Computed values

Formula  Symmetry  Case  Functional  Unit cell dimension c [Å]  Mass density [g cm⁻³]  Mean NN distance [Å]  min. Ir–1NN distance [Å]  Distance from Ir to its farthest first-shell neighbor [Å]  out-of-plane strain normal to (010) [%]
Co₃Ir₂Si₁₀  R-3m, rhombohedral  -1.6% biaxial strain in the (010) plane  DFT-PBEsol  47.30  6.984  2.281  2.405  2.488  1.736